DFT-PBEsol predicts that BaNCSCl (space group P21/m, no. 11) has a minimum distance between any two atoms of 1.185 Å. DFT-PBEsol predicts that Ta3CN2 (space group Cm, no. 8) has a minimum distance between any two atoms of 2.216 Å.